DFT results

compound	case	theory	remark	log10 θ_mol,eq (fractional, non-reactive) at 250 °C
a-SiO2 with a surface OH coverage of 4.1 per nm²	Mo(CO)6 adsorbed, surface cell area 1.45 nm², p = 10 Pa	transition-state theory on rev-vdW-DF2//r²SCAN+rVV10	not checked against measurements; one patch of a glass that a learned potential made; the slab has a lower form	-8.4